First-principles data

La3Ga3V2O12 (Ia-3d, #230)
functional: r²SCAN
calculated energy gap: 0.90 eV

NaCaGeTeSe2 (C2/m, #12)
functional: r2SCAN+rVV10
mass density: 4.16 g/cm3
E_compound − E_competing phases: 34 meV per atom
cohesive energy: 3.73 eV per atom

ordered AgSn0.25Ge0.75PH3I2Br (P1, #1)
functional: HSE
volume per atom: 28.5 Å3/atom

Cs3Ta2As4O12Cl (P21/m, #11), arsenic-site germanium
functional: r2SCAN, against HSE06's band edges
donor depth below Ec: 2.15 eV
acceptor level above the VBM: 2.28 eV
depth of the deepest CTL from the closest band edge: 2.15 eV